DFT results

| Formula | Space group | Case | Theory | Remark | Association energy for neutral defects (isolated defects minus complex) [eV] |
|---|---|---|---|---|---|
| monoclinic hafnium oxide | P21/c | lutetium-aluminum pair (Lu_Hf–Al_Hf) | HSE06 | the host may rearrange around Al_Hf–Lu_Hf(0) | 1.25 |